transition-state theory on r2SCAN+rVV10 gives one NH3 molecule in a-Si$_{4}$O$_{5}$N$_{2}$ (at the bottleneck of one simulation cell, within a ring of 7 Si, 3 N and 4 O, centered 2.03 Å from the nearest atom of the unperturbed glass, shortest contact H···O 1.94 Å) (remark: not checked against measurements; a learned potential made the glass; may hold only below about 10^-3 Pa; a lower path may be missing; uncertain by an order of magnitude or more; a real film may be far more permeable) a base-10 logarithm of the gas permeability of that cell in mol/(m·s·Pa) at 25 °C in the dilute limit of -42.6.

transition-state theory on r2SCAN+rVV10 predicts that one NH3 molecule in amorphous SiO$_{2}$ structure of typical density obtained via bond-switching moves (passing through the bottleneck of one cell (ring of 8 Si and 8 O), centred 1.9 Å from the nearest atom of the undeformed glass, tightest contact N to Si at 2.04 Å) (remark: not checked against measurements; the glass is a bond-switching model; uncertain by an order of magnitude or more; a real film may be far more permeable) has a base-10 logarithm of the gas permeability of that cell in mol/(m·s·Pa) at 200 °C in the dilute limit of -21.5, a base-10 logarithm of the gas permeability of that cell in mol/(m·s·Pa) at 400 °C in the dilute limit of -19.7 and a base-10 logarithm of the gas permeability of that cell in mol/(m·s·Pa) at 900 °C in the dilute limit of -17.8.

transition-state theory on r2SCAN+rVV10 gives one CO2 molecule in Si$_{32}$P$_{4}$O$_{74}$ model of phosphosilicate glass with one phosphorus atom per eight silicon atoms (single-cell bottleneck in a ring containing 10 silicon and 10 oxygen atoms, center-to-nearest-atom distance 2.09 Å in the pristine glass, closest approach 2.52 Å between C and O) (remark: not checked against measurements; the glass is a bond-switching model; may hold only below about 10^4 Pa; uncertain by an order of magnitude or more; a real film may be far more permeable) a base-10 logarithm of the gas permeability of that cell in mol/(m·s·Pa) at 25 °C in the dilute limit of -27.7.

transition-state theory on rev-vdW-DF2 on r2SCAN+rVV10 geometries gives one Xe atom in OSG network (SiCOH) of composition Si$_{27}$C$_{18}$O$_{45}$H$_{54}$ with 1.5 silicon atoms per CH3 group (remark: not checked against measurements; the glass is a bond-switching model; uncertain by an order of magnitude or more; a real film may be far more permeable; in some cells the top is approximate, as no saddle converged, or one of the path's saddles is unconfirmed, so the barrier may be too low, or a lower path may be missing) a 5-cell median of log₁₀ permeability at 25 °C in the dilute limit, with permeability in mol·m/(m²·s·Pa) of -23.1, a 5-cell median of log₁₀ permeability at 200 °C in the dilute limit, with permeability in mol·m/(m²·s·Pa) of -19.7 and a 5-cell median of log₁₀ permeability at 400 °C in the dilute limit, with permeability in mol·m/(m²·s·Pa) of -18.0.

transition-state theory on r2SCAN+rVV10 predicts that one HF molecule in organosilicate glass (SiCOH) with CH2 as a quarter of its bridges (modelled as Si32C16O48H32) (at one cell's bottleneck, in a ring of 9 Si, 1 C and 8 O atoms, centred 2.17 Å from the nearest atom of the undisturbed glass, closest contact H to O 1.57 Å) (remark: not checked against measurements; the glass is a bond-switching model; may hold only below about 10^2 Pa; uncertain by an order of magnitude or more; a real film may be far more permeable) has a base-10 logarithm of the gas permeability of that cell in mol/(m·s·Pa) at 25 °C in the dilute limit of -15.6.

transition-state theory on rev-vdW-DF2 on r2SCAN+rVV10 geometries gives one Xe atom in Si$_{36}$O$_{75}$H$_{6}$ model of amorphous SiO$_{2}$ with a 1:6 OH-to-Si ratio (remark: not checked against measurements; the glass is a bond-switching model; uncertain by an order of magnitude or more; a real film may be far more permeable) a 5-cell median of log₁₀ permeability at 25 °C in the dilute limit, with permeability in mol·m/(m²·s·Pa) of -45.5, a 5-cell median of log₁₀ permeability at 200 °C in the dilute limit, with permeability in mol·m/(m²·s·Pa) of -33.8 and a 5-cell median of log₁₀ permeability at 400 °C in the dilute limit, with permeability in mol·m/(m²·s·Pa) of -27.9.

transition-state theory on r2SCAN+rVV10 predicts that one triplet O2 molecule in amorphous HfSiO4 (at one cell's bottleneck, in a ring of 1 Hf, 5 Si and 6 O atoms, centred 1.89 Å from the nearest atom of the undisturbed glass, closest contact O to O 2.37 Å) (remark: not checked against measurements; a learned potential made the glass; the search can miss sites where the gas takes an electron or reacts; uncertain by an order of magnitude or more; a real film may be far more permeable) has a base-10 logarithm of the gas permeability of that cell in mol/(m·s·Pa) at 25 °C in the dilute limit of -38.3, a base-10 logarithm of the gas permeability of that cell in mol/(m·s·Pa) at 200 °C in the dilute limit of -29.9, a base-10 logarithm of the gas permeability of that cell in mol/(m·s·Pa) at 400 °C in the dilute limit of -25.5 and a base-10 logarithm of the gas permeability of that cell in mol/(m·s·Pa) at 900 °C in the dilute limit of -21.0.

transition-state theory on rev-vdW-DF2 on r2SCAN+rVV10 geometries gives one H2O molecule in amorphous Si$_{40}$C$_{44}$H$_{60}$ (SiC:H, [H] = 42 at.%) (remark: not checked against measurements; the glass is a bond-switching model; may hold only below about 10^5 Pa; uncertain by an order of magnitude or more; a real film may be far more permeable; in some cells a lower path may be missing, or what the saddle joins is unconfirmed, or the barrier is only a lower bound for its path) a 5-cell median of log₁₀ permeability at 25 °C in the dilute limit, with permeability in mol·m/(m²·s·Pa) of -34.9.

transition-state theory on r2SCAN+rVV10 gives one Ar atom in amorphous carbon-doped silicon oxide (SiCOH) with a methyl/Si molar ratio of unity (represented by Si$_{22}$C$_{22}$O$_{33}$H$_{66}$) (at the bottleneck in one periodic cell, closest contact 2.63 Å between Ar of the gas and H of the glass, opening centred 1.87 Å from the nearest atom of the undisturbed structure) (remark: not checked against measurements; the glass is a bond-switching model; uncertain by an order of magnitude or more; a real film may be far more permeable) a base-10 logarithm of the gas permeability of that cell in mol/(m·s·Pa) at 25 °C in the dilute limit of -16.0, a base-10 logarithm of the gas permeability of that cell in mol/(m·s·Pa) at 200 °C in the dilute limit of -15.1 and a base-10 logarithm of the gas permeability of that cell in mol/(m·s·Pa) at 400 °C in the dilute limit of -14.6.

transition-state theory on r2SCAN+rVV10 gives one H2O molecule in amorphous TiO2 (at one cell's bottleneck, in a ring of 5 Ti and 5 O atoms, centred 1.4 Å from the nearest atom of the undisturbed glass, closest contact H to O 1.41 Å) (remark: not checked against measurements; a learned potential made the glass; bonds of the glass change; may hold only below about 10^1 Pa; for the intact gas, which may also react with the glass; uncertain by an order of magnitude or more; a real film may be far more permeable) a base-10 logarithm of the gas permeability of that cell in mol/(m·s·Pa) at 25 °C in the dilute limit of -30.3.

transition-state theory on PBE0-D3(BJ) on r2SCAN+rVV10 geometries gives one HCl molecule in hydrogenated amorphous silicon, with 10% H (modelled as H12Si108) (remark: not checked against measurements; a learned potential made the glass; for the intact gas, which may also react with the glass; may be too low, as a cell with no path isn't counted; uncertain by an order of magnitude or more; a real film may be far more permeable) a 2-cell median of log₁₀ permeability at 25 °C in the dilute limit, with permeability in mol·m/(m²·s·Pa) of -52.3, a 2-cell median of log₁₀ permeability at 200 °C in the dilute limit, with permeability in mol·m/(m²·s·Pa) of -38.7 and a 2-cell median of log₁₀ permeability at 400 °C in the dilute limit, with permeability in mol·m/(m²·s·Pa) of -31.8.

transition-state theory on r2SCAN+rVV10 predicts that one H2O molecule in fluorinated silicate glass (SiOF) containing 7 at.% F (Si$_{36}$F$_{8}$O$_{68}$ cell) (single-cell bottleneck in a ring containing 8 silicon and 8 oxygen atoms, center-to-nearest-atom distance 2.32 Å in the pristine glass, closest approach 1.85 Å between H and O) (remark: not checked against measurements; the glass is a bond-switching model; uncertain by an order of magnitude or more; a real film may be far more permeable) has a base-10 logarithm of the gas permeability of that cell in mol/(m·s·Pa) at 200 °C in the dilute limit of -14.3, a base-10 logarithm of the gas permeability of that cell in mol/(m·s·Pa) at 400 °C in the dilute limit of -14.4 and a base-10 logarithm of the gas permeability of that cell in mol/(m·s·Pa) at 900 °C in the dilute limit of -14.4.

transition-state theory on PBE0-D3(BJ) on r2SCAN+rVV10 geometries predicts that one H2 molecule in borophosphosilicate glass (BPSG) with 3 B and 2 P atoms per 14 Si atoms (Si$_{28}$B$_{6}$P$_{4}$O$_{75}$ cell) (remark: not checked against measurements; the glass is a bond-switching model; uncertain by an order of magnitude or more; a real film may be far more permeable; in some cells one of the path's saddles is unconfirmed, so the barrier may be too low) has a 5-cell median of log₁₀ permeability at 25 °C in the dilute limit, with permeability in mol·m/(m²·s·Pa) of -18.1, a 5-cell median of log₁₀ permeability at 200 °C in the dilute limit, with permeability in mol·m/(m²·s·Pa) of -16.1, a 5-cell median of log₁₀ permeability at 400 °C in the dilute limit, with permeability in mol·m/(m²·s·Pa) of -15.0 and a 5-cell median of log₁₀ permeability at 900 °C in the dilute limit, with permeability in mol·m/(m²·s·Pa) of -13.9.

transition-state theory on r2SCAN+rVV10 predicts that one HF molecule in hydrogenated amorphous carbon (a-C:H, 36 at.% H, C$_{96}$H$_{54}$ cell) (site: one cell's bottleneck, ring: 21 C, center to nearest atom of undisturbed glass: 1.37 Å, shortest contact: H–H 1.56 Å) (remark: not checked against measurements; the glass is a bond-switching model; may hold only below about 10^2 Pa; uncertain by an order of magnitude or more; a real film may be far more permeable) has a base-10 logarithm of the gas permeability of that cell in mol/(m·s·Pa) at 25 °C in the dilute limit of -24.5.

transition-state theory on r2SCAN+rVV10 predicts that one H2O molecule in a-Al$_{2}$SiO$_{5}$ (remark: not checked against measurements; a learned potential made the glass; for the intact gas, which may also react with the glass; uncertain by an order of magnitude or more; a real film may be far more permeable; in some cells a lower path may be missing, or one of the path's saddles is unconfirmed, so the barrier may be too low) has a 5-cell median of log₁₀ permeability at 200 °C in the dilute limit, with permeability in mol·m/(m²·s·Pa) of -25.7, a 5-cell median of log₁₀ permeability at 400 °C in the dilute limit, with permeability in mol·m/(m²·s·Pa) of -22.9 and a 5-cell median of log₁₀ permeability at 900 °C in the dilute limit, with permeability in mol·m/(m²·s·Pa) of -20.0.

transition-state theory on PBE0-D3(BJ) on r2SCAN+rVV10 geometries predicts that one H2 molecule in amorphous Al2O3 (remark: not checked against measurements; a learned potential made the glass; uncertain by an order of magnitude or more; a real film may be far more permeable) has a 5-cell median of log₁₀ permeability at 25 °C in the dilute limit, with permeability in mol·m/(m²·s·Pa) of -49.0, a 5-cell median of log₁₀ permeability at 200 °C in the dilute limit, with permeability in mol·m/(m²·s·Pa) of -36.0 and a 5-cell median of log₁₀ permeability at 400 °C in the dilute limit, with permeability in mol·m/(m²·s·Pa) of -29.4.